DFT results

Within LDA, Y2NiAl8 (P4/mmm) is found to have a density of states within about 0.4 eV of the Fermi energy of 0.321 states/eV per atom.
A lutetium atom occupying a scandium lattice site (Lu_Sc) (next to 8 Mg and 6 Sc) in CaMg₅Sc₄ (P4/mmm) (site fraction 1/16) was studied in PBEsol, where its density of states within about 0.4 eV of the Fermi energy equals 1.057 states/eV per atom.